With r2SCAN+rVV10, we obtain for C10H14Cu2I2N4Se2 in P21/c a nearest-neighbour C–H distance of 1.08 angstrom, a nearest-neighbour C–N distance of 1.35 angstrom, a nearest-neighbour C–Se distance of 1.86 angstrom, a nearest-neighbour Cu–Se distance of 2.48 angstrom and a nearest-neighbour Cu–I distance of 2.63 angstrom. Calculations on Ti5MoMn4 in P4/mmm with r2SCAN meta-GGA yield a nearest-neighbour Ti–Mn distance of 2.66 angstrom and a nearest-neighbour Ti–Mo distance of 2.69 angstrom. Calculations on Mg6NiIn2 in P-62m with r2SCAN meta-GGA yield a nearest-neighbour Mg–Ni distance of 2.59 angstrom and a nearest-neighbour Mg–In distance of 3.05 angstrom. With r2SCAN meta-GGA, we obtain for BaPd2In2Ga in P4/mmm a nearest-neighbour Pd–Ga distance of 2.39 angstrom, a nearest-neighbour Pd–In distance of 2.86 angstrom and a nearest-neighbour Ba–Ga distance of 3.19 angstrom. With r2SCAN+rVV10, we obtain for Ba2ZnSbP in P21/m a nearest-neighbour Zn–P distance of 2.26 angstrom, a nearest-neighbour Zn–Sb distance of 2.70 angstrom and a nearest-neighbour Ba–P distance of 3.06 angstrom. Calculations on Tm2Mo2C3 in C2/m with r2SCAN meta-GGA yield a nearest-neighbour Mo–C distance of 2.02 angstrom and a nearest-neighbour Tm–C distance of 2.37 angstrom. With r2SCAN meta-GGA, we obtain for BaGa2As2O7 in R32 a nearest-neighbour Ga–O distance of 1.76 angstrom, a nearest-neighbour As–O distance of 1.78 angstrom and a nearest-neighbour Ba–O distance of 2.78 angstrom. With r2SCAN+rVV10, we obtain for BaGaAs2 in C2/c a nearest-neighbour Ga–As distance of 2.42 angstrom and a nearest-neighbour Ba–As distance of 3.04 angstrom.